DFT results

Tl3Np3ZrS8 (R-3m), 237Np Mössbauer spectrum; r2SCAN+rVV10; isomer shift against NpAl2 (Np): 19 mm/s
CsV4Se8O24Cl (I4); r2SCAN+U; electron density of states mass: 4.6 m_e; effective density of conduction states at 300 K: 2.5e+20 per cm³; distance to the next conduction band of its spin: 0.00 eV; distance to the conduction bottom of the other spin: 0.59 eV; hole mass: 26 m_e; hole density of states mass: 7.2 m_e
La3Pd4Cu2 (C2/m); r²SCAN; electrons per atom (filled shells, Cu 3d): 9.7; band centre from the Fermi level (filled shells, Cu 3d): -2.86 eV
Ba3BiRu2O9 (P-3m1); r²SCAN; states at Fermi level with spin-orbit coupling: 0.20 per eV per atom
RaCuScS3 (Cmcm); r2SCAN with spin–orbit coupling; valence spin splitting: 0.00 meV; valence spin splitting coefficient α: 0.00 eV Å; conduction spin splitting: 0.00 meV; conduction spin splitting coefficient α: 0.00 eV Å
La2MnNi3As4 (P-4m2); r²SCAN; nearest neighbours (Ni–As): 2.38 Å; nearest neighbours (Mn–As): 2.52 Å; nearest neighbours (La–As): 3.17 Å
CsNaRe2O8 (P-3m1); r²SCAN; formation energy: -2.01 eV/atom
LiHgOCl (Pmma); r2SCAN+rVV10; theoretical band gap: 2.26 eV
Pd7Al2Sn (I4/mmm); r²SCAN; interband ε2 (3 eV): 10; interband ε2 (5 eV): 5.2
V5Mo3 (Cmmm); r²SCAN; interband ε2 (0.5 eV): 71; interband ε2 (0.75 eV): 38; interband ε2 (1 eV): 30; interband ε2 (1.25 eV): 30; interband ε2 (1.5 eV): 32; interband ε2 (2 eV): 27
NpZrO3 (Pmc21); r2SCAN+U; electrons per atom (filled shells, Np 6d): 1.3; band centre from the Fermi level (filled shells, Np 6d): -6.05 eV; electrons per atom (filled shells, Np 5f): 4.2; band centre from the Fermi level (filled shells, Np 5f): -1.83 eV; electrons per atom (filled shells, Zr 4d): 2.0; band centre from the Fermi level (filled shells, Zr 4d): -5.31 eV
TiPt3Cu2 (Cmmm); r²SCAN; nearest neighbours (Pt–Cu): 2.66 Å; nearest neighbours (Ti–Pt): 2.67 Å